First-principles data

[rVV10] trigonal ordered W₀.₅Mo₀.₅SeTe in P3m1, #156, +0.75% biaxial strain in the (0001) plane: volume = 24.1 Å³ per atom
[DFT-LDA] ScVBr6 in P-31m, +2% uniaxial strain along [1-100]: net moment = 0.25 μB per atom
[DFT (PBE)] SnO, sheet, -0.5% biaxial strain in its plane (remark: doubtful: the differences between the cells may be largely numerical noise or rounding): lowest optical phonon at the zone centre (negative if imaginary) = 86.95 cm⁻¹
[DFT (PBEsol)] monoclinic ordered Ge₀.₅Si₀.₅O₂ in Cc, #9 (remark: doubtful): hole mass (harmonic mean over directions) = 9.074 m_e
[DFT (r2SCAN)] tetragonal Ba₂TiRuO₆ in P4/mmm, #123: net moment = 0.20 μB per atom
[PET-OMat-S (machine-learned potential)] trigonal ordered In₀.₂₅Ga₀.₂₅Al₀.₅P in P3m1, #156, +3% biaxial strain in the (0001) plane (remark: without LO-TO splitting): top optical phonon = 420 cm⁻¹
[MACE-MPA-0 (machine-learned potential)] Cu2TaNbO6 in R3: energy of formation = -2.05 eV per atom
[DFT (PBEsol)] rhombohedral ordered Sc₀.₅In₀.₅N in R-3m, #166, -1.2% biaxial strain in the (0001) plane (remark: without LO-TO splitting): top optical phonon = 596 cm⁻¹
[PBE+D3(BJ)] HfPtSe4 in P2/m, +0.5% uniaxial strain along [001]: longest distance from Pt to its first shell of neighbours = 2.582 Å, mean transverse strain = -0.125 %
[r²SCANh] triclinic CuMnO₂ in P-1, #2, at 1.5 GPa: net moment = 0.00 μB per atom
[PBE+D3(BJ)] trigonal ordered ZrS₁.₄Se₀.₆ in P3m1, #156 (remark: doubtful: the gap is so narrow that the bands may be crossed or inverted): theoretical smallest direct gap = 0.672 eV
[MACE-MPA-0 (machine-learned potential)] orthorhombic Pb₂ZrSnO₆ in Amm2, #38, -3% biaxial strain in the (100) plane, other dimensions held: energy relative to the unstrained cell = 26.04 meV/atom, mean in-plane stress, positive in tension = -10.34 GPa